{"formula": "IrScO₄", "sg": "No. 14", "case": "(001) facet, 7.0-Å-thick slab", "xc": "r2SCAN+rVV10", "E_vac − E_CBM [eV]": 5.77}
{"formula": "ringwoodite (magnesium orthosilicate)", "case": "lead substituting for magnesium, 1 in every 8 substituted", "xc": "PET-OMAD-S (machine-learned potential)", "substitution energy E_sub [eV]": 6.46}